[r2SCAN meta-GGA] amorphous InGaZnO4 (cooled at 3 K/ps), Ga atom (bonded to 4 O; 2.82 Å from the defect) at an O vacancy holding two H (charge 0; as two H on metals; the missing O was bonded to 2 In, 1 Ga and 1 Zn; nearest metals Ga at 1.7 Å, Zn at 2.0 Å, In at 2.2 Å, In at 2.6 Å and Zn at 3.3 Å) (remark: not checked against measurements; a learned potential made the glass; with the core hole its sign may differ): Ga 1s BE shift (initial state only) vs. mean Ga BE of the defect-free film = 0.01 eV, initial-state Ga 1s core-level binding energy shift relative to the same atom in the defect-free structure = 0.01 eV